| compound | space group | experiment | method | remark | formation enthalpy [eV per atom] |
|---|---|---|---|---|---|
| Cu2IrAg | Pmmm | - | vdW-DF3-opt2 | - | 0.2 |
| SrPd2P2 | I4/mmm | - | LDA | - | -0.9 |
| NiAu4Li | P4/mmm | - | GGA-PBEsol | - | -0.1 |
| PdNiIn3 | P3m1 | - | TM | - | -0.4 |
| Zr6GaZn | P-6m2 | - | LDA | doubtful: it includes the strain energy of another functional's geometry | -0.2 |
| NbV5N3 | Cm | - | r²SCAN | - | -1.1 |
| TiRuAuSn | I-4m2 | - | LDA | - | -0.3 |
| Ga3P2As | P63mc | - | HSE | doubtful: it includes the strain energy of another functional's geometry | -0.5 |
| In3AlP3As | R3m | - | r²SCAN+D3(BJ)-ATM | - | -0.4 |
| BaHgO2 | P63/mmc | - | HSE | - | -1.7 |
| Ta4Pd3Pt3 | Cmmm | - | MACE-MPA-0 (machine-learned potential) | - | -0.5 |
| Rh2PtAl | P4/mmm | - | HSE | - | -0.7 |
| TiSi3C4 | P3m1 | - | TM | - | -0.2 |
| Cd3HgS2Te2 | R3m | - | rMS-RPBEl | doubtful: it includes the strain energy of another functional's geometry | -0.4 |
| TaNiSi | F-43m | - | MACE-MPA-0 (machine-learned potential) | - | -0.4 |
| Ti3In5 | Pmmm | - | r²SCAN | - | -0.2 |
| Ga5As2Sb3 | R3m | - | r²SCAN | - | -0.3 |
| HfSeH2 | R3m | - | r²SCAN | - | -0.9 |
| InGaAl2Sb2As2 | Cm | - | WC | doubtful: it includes the strain energy of another functional's geometry | -0.1 |
| Pd2GaSi | P4/mmm | - | SCAN+rVV10 | doubtful: it includes the strain energy of another functional's geometry | -0.5 |
| trilithium phosphate | P-43m | Li3PO4 (phase not stated): formation enthalpy -2095.8 kJ/mol (298.15 K) | revTPSS | - | -2.3 |
| HfMoCN | P-6 | - | MACE-MPA-0 (machine-learned potential) | - | -0.5 |
| ZrIrPtZn | I-4m2 | - | PET-OMat-S (machine-learned potential) | - | -0.8 |
| Cd2Si2AsSb3 | C2 | - | LDA | - | 0.1 |